Calculated properties

Q: What does harmonic transition-state theory on optB88-vdW//rev-vdW-DF2 give for (CH3)2NNH2* → N(CH3)2* + NH2* on CO-precovered Ir(111) (7.8 CO/nm²) (1.03 nm² cell) (remark: the same calculation in rev-vdW-DF2 missed its lab check on clean surfaces' barriers; the layer rearranges into a higher form than its reference, and a lower one may exist; may be too fast, as any rise to the separated fragments isn't counted)?
A: The log₁₀ of the forward rate constant kf (s⁻¹) at 200 °C is 7.5, the log₁₀ of the forward rate constant kf (s⁻¹) at 300 °C is 8.7 and the log₁₀ of the forward rate constant kf (s⁻¹) at 400 °C is 9.5.